First-principles data

## amorphous Si3N4 with 4.3 NH2 and 4.3 NH per nm², reaction Ru(cymene)(chd) → Ru(cymene)* + chd (Ru(cymene)(chd) = (1,3-cyclohexadiene)(p-cymene)ruthenium), 1.16 nm² cell
rev-vdW-DF2//r²SCAN+rVV10 results
remark: not checked against measurements; its edge-sharing tetrahedra may be unusually reactive; one patch of a glass that a learned potential made; the slab has a lower form
ΔE, separated reactants → adsorbed products: 1.94 eV
ΔE<sub>r</sub> for non-interacting reactants going to non-interacting products: 2.33 eV
reaction energy from the separated reactants to the separated products, with the surface annealed: 1.52 eV
desorption energy of the gaseous by-product: 0.39 eV

## the reaction CHCHCHCHCHCHO* → CHCHCHCHCHCO* + H* on Rh(111)
optB88-vdW//rev-vdW-DF2 results
remark: not checked against measurements
reaction energy E<sub>rxn</sub>, non-interacting separate adsorbates: -0.26 eV

## dissociation of SiH<sub>3</sub>N(C(CH<sub>3</sub>)(NCH<sub>3</sub>))(CH<sub>3</sub>)* into SiH<sub>2</sub>N(C(CH<sub>3</sub>)(NCH<sub>3</sub>))(CH<sub>3</sub>)* and H* on Ru/Si-terminated RuSi(110) (CsCl structure)
optB88-vdW//rev-vdW-DF2 results
remark: not checked against measurements
reaction energy E<sub>rxn</sub>, non-interacting separate adsorbates: -0.23 eV

## the reaction SiCl2F2* → SiClF2* + Cl* on Co/Si-terminated CoSi(100)
RPBE//rev-vdW-DF2 results
remark: not checked against measurements; an adsorbed state has a lower form, perhaps behind a barrier
reaction energy E<sub>rxn</sub>, non-interacting separate adsorbates: -0.92 eV

## ring-to-chain isomerization of adsorbed C6 on Si-terminated NbSi<sub>2</sub>(10-12), chain-C6: a chain of bare carbon atoms, ring-C6: a ring of bare carbon atoms
rev-vdW-DF2 results
remark: not checked against measurements; the surface itself rearranges
reaction energy E<sub>rxn</sub>, non-interacting separate adsorbates: -0.93 eV

## reaction iPr-amd* → CH3CH(CH3)NC(CH3)NC(CH3)CH3* + H* on Cu(111), iPr-amd: N,N'-diisopropylacetamidinate
rev-vdW-DF2 results
remark: not checked against measurements
reaction energy E<sub>rxn</sub>, non-interacting separate adsorbates: 0.65 eV

## hydrogen-passivated (2×1) reconstruction of the silicon (001) surface, outside the reaction site, reaction Cl* + H* → HCl(g) (recombinative desorption) at neighbouring atoms of two dimers in one row (Si-Cl and Si-H), periodic surface cell, 2.36 nm²
rev-vdW-DF2//r²SCAN+rVV10 results
remark: not checked against measurements
reaction energy to the separated products: 3.10 eV

## reaction Ru(dmbd)(CO)3* → Ru(dmbd)(CO)2* + CO* on Ru(10-15), dmbd: 2,3-dimethylbutadiene
rev-vdW-DF2 results
remark: this method puts whole depositions too far uphill; a bond is so stretched that an adsorbate may be little more than its pieces
reaction energy E<sub>rxn</sub>, non-interacting separate adsorbates: -1.85 eV

## the reaction C2H5* → CH3* + CH2* on W(110)
rev-vdW-DF2 results
remark: not checked against measurements
reaction energy E<sub>rxn</sub>, non-interacting separate adsorbates: -0.60 eV

## amorphous-phase Si<sub>2</sub>N<sub>2</sub>O, reaction Si-O + HF → Si-F + H-O of one molecule with one Si-O bond, one representative site, d(Si–O) = 1.61 Å, ∠Si–O–Si = 122°, attacked Si bound to 3 O + 1 N, leaving O to 2 Si
r²SCAN on r²SCAN+rVV10 geometries results
remark: the same calculation in r2SCAN+rVV10 missed its lab check on reaction energies; a learned potential made the glass; the attacked bond doesn't fully break
ΔE<sub>r</sub> with respect to the isolated gas molecule and the empty glass host (exothermic if < 0): 1.05 eV

## clean molybdenum (110) surface, reaction Ta(NtBu)(NMe2)3 → C10H26N4Ta* + H* (by C-H scission; Ta(NtBu)(NMe2)3 = (tert-butylimido)tris(dimethylamido)tantalum), simulation cell cross-section 1.12 nm²
r²SCAN+rVV10 results
remark: not checked against measurements
ΔE, separated reactants → adsorbed products, annealed surface: -4.94 eV

## decomposition HCHO* → HCO* + H* over Ni-terminated δ-Ni<sub>2</sub>Si(100), indexed with b < a < c
r²SCAN+rVV10//rev-vdW-DF2 results
remark: not checked against measurements
reaction energy E<sub>rxn</sub>, non-interacting separate adsorbates: -0.14 eV